Simulation summary

compound & space group & case & method & remark & result \\
\hline
NaNbSe2 & P63/mmc & holes & r2SCAN + SOC & The undoped crystal's own electrons and holes change the coefficient by 10 μV/K or more up to 10¹⁸ per cm³ at 600 K and up to 10¹⁹ at 900 K, and the second set's often at heavier doping and lower temperature too. Those values hang on the gap, and on giving electrons and holes the same relaxation time. r2SCAN usually makes a gap too narrow. HSE06 gives these bands a gap of 0.97 eV & maximum PF/τ at 600 K 24 ×10¹⁰ W/(m K² s) \\
CuPt2Ge & Cmcm, No. 63 & - & DFT (r2SCAN) & - & electric field gradient (EFG) Vzz at platinum nuclei -19.4 ×10²¹ V/m²; ηQ(Pt) 0.35 \\
Al2Cd3Si3O12 & Ia-3d, No. 230 & for T = 600 K & DFT (r2SCAN) & - & frequency below which phonons contribute 50% of κL 56 cm^-1; frequency below which phonons contribute 90% of κL 311 cm^-1 \\
VMoO5 & Cm & - & DFT (r2SCAN) & - & antiferromagnetic ordering temperature 32 K \\
HfSi on InGaAs2(110) & - & - & r2SCAN with HSE06 band edges & this method failed a lab check: a barrier's change between two contacts on one III–V crystal; this method failed a lab check: a barrier's change between two nitrides or other such compounds on Si or Ge & Schottky barrier height for electrons -0.17 eV; Schottky barrier height for holes 0.69 eV \\
Ir2FeLa2 & Immm, No. 71 & - & DFT (r2SCAN) & - & electric field gradient (EFG) Vzz at iridium nuclei 28.8 ×10²¹ V/m²; ηQ(Ir) 0.82; size of the Ir NMR quadrupolar coupling CQ 569 MHz; highest ν_NQR(Ir) 315 MHz \\
Ca(111) in contact with B-terminated aluminium diboride-type ScB2(0001) & - & - & r2SCAN+rVV10 & - & interfacial work of adhesion (bounded above by 2γ of the metal) 1.01 J m⁻² \\
Zn2Ti Laves phase & - & titanium 2p core state, reference: titanium, in space group 194 & DFT (r2SCAN) & - & shift in binding energy 0.00 eV; screening contribution to ΔEB -0.11 eV \\
ordered In0.75Al0.25As & P-43m, No. 215 & As-on-Al antisite (As(Al)) & hybrid DFT (HSE06) & - & charge-state transition level (2+/+) referenced to the VBM 0.48 eV; charge-state transition level (2+/+) under the CBM 0.56 eV; charge-state transition level (+/0) referenced to the VBM 0.81 eV; charge-state transition level (+/0) under the CBM 0.23 eV \\
Ir2Rh4W & C2/m, No. 12 & 193Ir Mössbauer resonance & DFT (r2SCAN) & - & quadrupole splitting ΔEQ of Ir 0.77 mm/s; electric field gradient (EFG) Vzz at iridium nuclei 4.88 ×10²¹ V/m²; ηQ(Ir) 0.42 \\
rock-salt MgO & - & Hf-for-Mg substitution (Hf(Mg)) & r2SCAN with HSE06 band edges & - & emission linewidth at 300 K for hole capture by the +1 charge state 0.79 eV \\
WCu2O4 & P-1, No. 2 & Ta-for-W substitution (Ta(W)), Wyckoff position 2i (0.49, 0.07, 0.82), at the chemical potential limit that most favours the defect & r2SCAN with HSE06 band edges & further charges may be stable & E_form at the VBM (q = 0) 0.69 eV; E_form at the VBM (q = -1) 1.22 eV \\
Pt8FeV2 & C2/m, No. 12 & - & r2SCAN + SOC & - & MAE per unit volume 1.37 MJ/m³; magnetocrystalline anisotropy energy 0.46 meV per magnetic atom \\
Mg4IrIn3 & P4/mmm & 193Ir Mössbauer spectrum & DFT (r2SCAN) & - & quadrupole splitting ΔEQ of Ir 3.28 mm/s; electric field gradient (EFG) Vzz at iridium nuclei 21.3 ×10²¹ V/m²; ηQ(Ir) 0.00 \\
Ir2TaTiCa & I-4m2, No. 119 & 193Ir Mössbauer resonance & DFT (r2SCAN) & - & quadrupole splitting ΔEQ of Ir -4.03 mm/s; electric field gradient (EFG) Vzz at iridium nuclei -25.9 ×10²¹ V/m²; ηQ(Ir) 0.22 \\
In4Ni8Ca3 & P6_3mc, No. 186 & - & DFT (r2SCAN) & - & lowest plasmon frequency 11.83 eV \\